{"compound": "Sc7GeS5", "space_group": "Cmcm", "method": "DFT-r2SCAN", "B_0 [GPa]": 100}
{"compound": "ScInTe3", "space_group": "Cmc2_1", "method": "DFT-r2SCAN", "B_0 [GPa]": 19}
{"compound": "NaMgAs", "space_group": "P4/nmm", "method": "DFT-r2SCAN", "B_0 [GPa]": 37}
{"compound": "Cd2Ge2Sb3P", "space_group": "C2", "method": "r2SCAN+rVV10", "B_0 [GPa]": 55}
{"compound": "Mn4Fe2Ga3", "space_group": "P-3m1", "method": "DFT-r2SCAN", "B_0 [GPa]": 98}
{"compound": "SrCu3Ru4O12", "space_group": "Im-3", "method": "DFT-r2SCAN", "B_0 [GPa]": 234}
{"compound": "BaTaO3", "space_group": "P6_3/mmc", "method": "DFT-r2SCAN", "B_0 [GPa]": 137}
{"compound": "NaCdAs", "space_group": "P4/nmm", "method": "r2SCAN+rVV10", "B_0 [GPa]": 39}